First-principles data

r2SCAN+D3(BJ) run on triclinic CH8N4O4S (P-1), at 1.5 GPa finished: lattice parameter a = 5.840 Å, unit-cell parameter b = 7.285 Å, unit cell dimension c = 7.454 Å, crystallographic density Dx = 1.999 g/cc, mean nearest-neighbour (NN) spacing = 1.171 Å, smallest first-neighbour distance of hydrogen = 1.012 Å
r2SCAN run on rhombohedral GaAl4P4As (R3m) finished: lattice parameter a = 3.895 Å, unit cell dimension c = 47.72 Å, crystallographic density Dx = 2.992 g/cc, mean nearest-neighbour (NN) spacing = 2.374 Å, smallest first-neighbour distance of gallium = 2.368 Å, largest Ga–ligand distance in the first coordination shell = 2.380 Å
PBEsol run on monoclinic CrWN2 (Cm), -2.25% biaxial strain in the (001) plane finished: lattice parameter a = 4.799 Å, unit-cell parameter b = 2.810 Å, unit cell dimension c = 5.577 Å, crystallographic density Dx = 12.16 g/cc, mean nearest-neighbour (NN) spacing = 2.075 Å, smallest first-neighbour distance of nitrogen = 2.062 Å
HSE06 run on monoclinic In3Al2Sb3As2 (Cm) finished: lattice parameter a = 14.56 Å, unit-cell parameter b = 4.386 Å, unit cell dimension c = 10.69 Å, crystallographic density Dx = 5.103 g/cc, mean nearest-neighbour (NN) spacing = 2.588 Å, β (conventional cell) = 119.4 °
PBEsol run on rhombohedral Pd3Pt2Ni3 (R3m), no spin finished: lattice parameter a = 2.689 Å, unit cell dimension c = 50.81 Å, crystallographic density Dx = 13.87 g/cc, mean nearest-neighbour (NN) spacing = 2.587 Å
PBEsol run on monoclinic FePd8Cu2 (C2/m), -1% biaxial strain in the (001) plane finished: lattice parameter a = 13.49 Å, unit-cell parameter b = 3.808 Å, unit cell dimension c = 6.121 Å, crystallographic density Dx = 11.40 g/cc, mean nearest-neighbour (NN) spacing = 2.632 Å, smallest first-neighbour distance of iron = 2.640 Å
rVV10 run on monoclinic CdAsI (P21/m), -1.5% biaxial strain in the (001) plane finished: lattice parameter a = 4.458 Å, unit-cell parameter b = 4.096 Å, unit cell dimension c = 11.49 Å, crystallographic density Dx = 5.070 g/cc, mean nearest-neighbour (NN) spacing = 2.688 Å, smallest first-neighbour distance of cadmium = 2.686 Å
r2SCAN run on cubic SrMnGa3 (Pm-3m) finished: lattice parameter a = 4.729 Å, crystallographic density Dx = 5.521 g/cc, mean nearest-neighbour (NN) spacing = 2.561 Å
HSE06+D3 run on monoclinic C16H11BrO (P21/c) finished: lattice parameter a = 9.143 Å, unit-cell parameter b = 8.175 Å, unit cell dimension c = 17.61 Å, crystallographic density Dx = 1.615 g/cc, mean nearest-neighbour (NN) spacing = 1.176 Å, β (conventional cell) = 110.8 °
r2SCAN+rVV10 run on W2MoVTe8 (P3m1) finished: lattice parameter a = 3.560 Å, unit cell dimension c = 28.34 Å, crystallographic density Dx = 8.197 g/cc, mean nearest-neighbour (NN) spacing = 2.721 Å, smallest first-neighbour distance of molybdenum = 2.727 Å, largest Mo–ligand distance in the first coordination shell = 2.727 Å
r2SCAN+D3(BJ) run on NbSn2SSe5 (P3m1), at 3 GPa finished: lattice parameter a = 3.651 Å, unit cell dimension c = 17.56 Å, crystallographic density Dx = 6.203 g/cc, mean nearest-neighbour (NN) spacing = 2.624 Å, smallest first-neighbour distance of niobium = 2.620 Å, largest Nb–ligand distance in the first coordination shell = 2.622 Å
r2SCAN run on σ-Ta2Al (P42/mnm), +2.4% biaxial strain in the (110) plane finished: lattice parameter a = 9.945 Å, unit cell dimension c = 5.320 Å, crystallographic density Dx = 12.28 g/cc, mean nearest-neighbour (NN) spacing = 2.687 Å, smallest first-neighbour distance of tantalum = 2.642 Å, largest Ta–ligand distance in the first coordination shell = 3.402 Å; vs measured: unstrained Ta2Al (Nb2Al type, P42/mnm): a = 9.828, c = 5.232 Å; unstrained Ta2Al (P42/mnm): density 12.774 g/cm³ (X-ray)